ωB97M-V//PBE0-D3(BJ) predicts that the gas-phase reaction TaO(OiPr)3 → Ta(O)H(OiPr)2 + Me2CO (remark: not checked against measurements) has an enthalpy of reaction at 298 K of 198.5 kJ mol⁻¹, a reaction free energy at 298 K and 1 bar of 139 kJ mol⁻¹, a reaction free energy at 500 K and 1 bar of 97 kJ mol⁻¹ and a reaction free energy at 700 K and 1 bar of 55 kJ mol⁻¹.

ωB97M-V//ωB97X-D3(BJ) gives the gas-phase silylation Rh(EtCp)(CO)2 + SiH4 → Rh(SiH3)(CO)2 + EtCpH (EtCpH: 1-ethylcyclopentadiene) (remark: not checked against measurements) a ΔH_rxn at 298 K of 126.8 kJ mol⁻¹, a Gibbs free energy change for the reaction at 100 °C and 1 bar of 107.3 kJ mol⁻¹, a Gibbs free energy change for the reaction at 200 °C and 1 bar of 102.0 kJ mol⁻¹, a Gibbs free energy change for the reaction at 300 °C and 1 bar of 96.8 kJ mol⁻¹ and a Gibbs free energy change for the reaction at 400 °C and 1 bar of 91.6 kJ mol⁻¹.

r²SCAN-D4//PBE0-D3(BJ) gives the gas-phase reaction BHCl2 → BCl + HCl (remark: not checked against measurements) an enthalpy of reaction at 298 K of 367.8 kJ mol⁻¹.

r²SCAN+rVV10//PBE0-D3(BJ) predicts that the gas-phase reaction CH3NH2 → CH2NH + H2 (remark: not checked against measurements) has an enthalpy of reaction at 298 K of 118.4 kJ mol⁻¹.

ωB97M-V//PBE0-D3(BJ) gives the gas-phase reaction Hf(N(CH3)2)3Cp → HfH(N(CH3)2)2Cp + CH3NCH2 (remark: not checked against measurements) an enthalpy of reaction at 298 K of 178.1 kJ mol⁻¹.

ωB97M-V//PBE0-D3(BJ) in PySCF gives the gas-phase reaction MoCp(CO)2(NO) → Mo(CO)2(NO) + Cp (remark: not checked against measurements; unsure, as CCSD(T) disagrees) an enthalpy of reaction at 298 K of 508.7 kJ mol⁻¹.

ωB97M(2)//PBE0-D3(BJ) gives the gas-phase reaction Al(N(CH3)2)2(MeCp) → AlH(N(CH3)2)(MeCp) + CH3NCH2 (remark: not checked against measurements) an enthalpy of reaction at 298 K of 144.2 kJ mol⁻¹.

ωB97M-V//PBE0-D3(BJ) gives the gas-phase reaction Sn(tBu)4 → SnH(tBu)3 + Me2C=CH2 (remark: not checked against measurements) an enthalpy of reaction at 298 K of 77.9 kJ mol⁻¹, a reaction free energy at 298 K and 1 bar of 16 kJ mol⁻¹, a reaction free energy at 500 K and 1 bar of -26 kJ mol⁻¹ and a reaction free energy at 700 K and 1 bar of -66 kJ mol⁻¹.

ωB97M(2)//PBE0-D3(BJ) predicts that the gas-phase reaction SiI3OCH3 → SiHI3 + HCHO (remark: not checked against measurements) has an enthalpy of reaction at 298 K of 192.9 kJ mol⁻¹.

r²SCAN+rVV10//PBE0-D3(BJ) gives the gas-phase reaction Co(iPr-amd)2 → Co(iPr-amd)(CH3) + CH3CH(CH3)NC(CH3)NCHCH3 (iPr-amd: N,N'-diisopropylacetamidinate) (remark: not checked against measurements) an enthalpy of reaction at 298 K of 245.9 kJ mol⁻¹.

ωB97M-V//PBE0-D3(BJ) predicts that the gas-phase reaction SiCl3(OiPr) → SiHCl3 + Me2CO (remark: not checked against measurements) has an enthalpy of reaction at 298 K of 164.9 kJ mol⁻¹, a reaction free energy at 298 K and 1 bar of 112 kJ mol⁻¹, a reaction free energy at 500 K and 1 bar of 74 kJ mol⁻¹ and a reaction free energy at 700 K and 1 bar of 37 kJ mol⁻¹.

ωB97M-V//PBE0-D3(BJ) gives the gas-phase reaction GaH2(NMe2) → GaH3 + MeN=CH2 (remark: not checked against measurements) an enthalpy of reaction at 298 K of 144.2 kJ mol⁻¹, a reaction free energy at 298 K and 1 bar of 98 kJ mol⁻¹, a reaction free energy at 500 K and 1 bar of 67 kJ mol⁻¹ and a reaction free energy at 700 K and 1 bar of 37 kJ mol⁻¹.